With r2SCAN, we obtain for VTaBa2S6 (C2/m) a maximum sphere-projected spin moment of 1.52 Bohr magnetons.
With r2SCAN, we obtain for GdYO2 (P63/mmc) a maximum sphere-projected spin moment of 6.91 Bohr magnetons.
With r2SCAN, we obtain for Pt2Ni (C2/m) a maximum sphere-projected spin moment of 1.09 Bohr magnetons.
With r2SCAN, we obtain for PtBaGeO6 (P312) a maximum sphere-projected spin moment of 0.55 Bohr magnetons.
Calculations on Ga5ZnCo6 (Cmmm) with r2SCAN yield a maximum sphere-projected spin moment of 0.87 Bohr magnetons.
Calculations on Cr2FeIr8 (C2/m) with r2SCAN yield a maximum sphere-projected spin moment of 3.16 Bohr magnetons.
With r2SCAN, we obtain for Zn9Co2Ca (I4_1/amd) a maximum sphere-projected spin moment of 1.47 Bohr magnetons, a mean spin splitting ⟨ΔE_s⟩ of the filled bands (topmost 1 eV) of 0.062 eV, an average spin splitting within 1 eV above the conduction band minimum of 0.081 eV, a max. current spin polarization P_max of 13 % and an energy change from the most favourable altermagnetic order to the most favourable competing order of 5.2 meV per magnetic atom.
Calculations on IrCoSrO6 (P312) with r²SCAN+U yield a maximum sphere-projected spin moment of 0.67 Bohr magnetons.
With r2SCAN, we obtain for ordered Hf0.5Ti1.5Sb (Pmc2_1) a maximum sphere-projected spin moment of 0.47 Bohr magnetons.
Calculations on CoPt3O8 (R-3m) with r²SCAN+rVV10 yield a maximum sphere-projected spin moment of 0.71 Bohr magnetons.
Calculations on Fe5TaHf4 (P4/mmm) with r2SCAN yield a maximum sphere-projected spin moment of 1.35 Bohr magnetons.
Calculations on NpAc2Rb3S6 (C2/m) with r²SCAN+rVV10 yield a maximum sphere-projected spin moment of 3.68 Bohr magnetons.